Simulation summary

Li<sub>2</sub>ScCu<sub>2</sub>Al [P3m1, No. 156], non-spin-polarized by PBE => formation energy -0.2 eV per atom
KMnF4 [P21/c] by PBE => theoretical least direct gap 1.53 eV
Gd<sub>2</sub>AgGa<sub>3</sub> [P3m1, No. 156] by r2SCAN => formation energy -0.6 eV per atom
W<sub>2</sub>FeB<sub>2</sub> [Immm, No. 71] by r2SCAN (remark: the magnetic order is undecided) => largest atomic moment 1.61 μB, magnetisation 0.00 T, size of the spin polarisation at Fermi level 0.0 %, lead of parallel spins over the best other order -2 meV per magnetic atom
PdAuGa<sub>4</sub> [R-3m, No. 166] by r2SCAN => shear modulus 17 GPa, Young's modulus 48 GPa
Tl<sub>2</sub>Bi<sub>2</sub>CuO<sub>5</sub> [P4, No. 75] by r2SCAN+rVV10 => density 7.57 g/cm³, cohesive energy 3.80 eV/atom
GdPtSb [P6<sub>3</sub>mc, No. 186] by r2SCAN => energy given off on taking up O2 8.50 eV per molecule, mass that the first step takes up as O2 4.2 %
Ta<sub>4</sub>Nb<sub>2</sub>Si<sub>2</sub>B [Amm2, No. 38] by PBE => formation energy -0.5 eV per atom
VF4 [Ima2] by r2SCAN+U => density 2.35 g/cm³, energy above competing phases 21 meV/atom; vs experimental value: VF4 (P21/m): density 3.15 g/cm³
TaOCl<sub>2</sub> [Pmmn, No. 59] by r2SCAN+rVV10 => density 5.59 g/cm³, energy above competing phases -10 meV/atom, cohesive energy 5.61 eV/atom
antifluorite Na<sub>2</sub>O, metal: Na by r2SCAN => reduction limit against Na 0.00 V, capacity for Na of the first step of reduction 0 mAh/g, oxidation limit against Na 1.68 V, capacity for Na of the first step of oxidation 432 mAh/g
ThNH [Pnma] by r2SCANh => theoretical least direct gap 3.47 eV, density 9.53 g/cm³, energy above competing phases 76 meV/atom
Rb<sub>4</sub>TiRuO<sub>6</sub> [Amm2, No. 38] by r2SCAN+U => density 4.56 g/cm³, energy above competing phases 37 meV/atom
CsTlTiO3 [P4/nmm] by HSEsol => formation energy -2.2 eV per atom
Cs<sub>2</sub>CuPaS<sub>4</sub> [Fddd, No. 70] by r2SCAN+rVV10 => mass that the first step gives off as S 1.9 %
Ac<sub>2</sub>O<sub>3</sub> [P-3m1, No. 164] by r2SCAN+rVV10 => formation energy -3.7 eV per atom
EuH<sub>2</sub> [Pnma, No. 62] by r2SCAN+U, with Eu²⁺ and U = 5 eV => position of the lowest empty 4f level by r2SCAN+U 11.2 eV, position of the highest filled 4f level by r2SCAN+U 1.0 eV
CsSbF6 [R-3] by r2SCAN => density 4.23 g/cm³, energy above competing phases -99 meV/atom, cohesive energy 3.86 eV/atom
La<sub>2</sub>CI<sub>2</sub> [P-3m1, No. 164] by HSE06 => theoretical band gap 0.9 eV
K<sub>2</sub>PdP<sub>2</sub> [Cmcm, No. 63] by HSE06 => theoretical least direct gap 1.88 eV
Rb<sub>3</sub>Cu<sub>2</sub>Ge<sub>2</sub>Cl<sub>13</sub> [Cm, No. 8] by r2SCAN+rVV10 => formation energy -1.4 eV per atom
Na<sub>2</sub>BaSi<sub>2</sub>O<sub>6</sub> [P2<sub>1</sub>, No. 4] by r2SCAN => theoretical least direct gap 5.03 eV
MgBe<sub>2</sub>O<sub>3</sub> [Pca2<sub>1</sub>, No. 29] by r2SCAN => magnetic moment 0.0 μB per atom
Cs2PtI5 [P4/mmm] by r2SCAN+rVV10 => formation energy -1.0 eV per atom
Cu2AlTe2I [I-4m2] by r2SCANh => theoretical least direct gap 1.78 eV, density 5.40 g/cm³, energy above competing phases 24 meV/atom
MoRuSi [Pnma, No. 62] by r2SCAN => volume 14 Å³ per atom
Ba2CrOsO6 [Fm-3m] by PBE => magnetic moment 0.0 μB per atom
TiCl<sub>2</sub>F [Immm, No. 71] by r2SCAN+U => magnetic moment 0.0 μB per atom
TlBaSe2 [I-42m] by r2SCAN+rVV10 => share of Tl s in the valence edge 18 %
Li<sub>2</sub>CuGaP<sub>2</sub> [P-4m2, No. 115] by the Wannier-Mott model (on r2SCAN's masses and permittivity) => theoretical binding energy of the exciton that the optical gap counts 0.01 eV
ReBeB [Pnma, No. 62] by PBE => shear modulus 186 GPa, Young's modulus 460 GPa
HoIr<sub>3</sub>B [Pm-3m, No. 221] by PBE => shear modulus 109.6 GPa, Young's modulus 283 GPa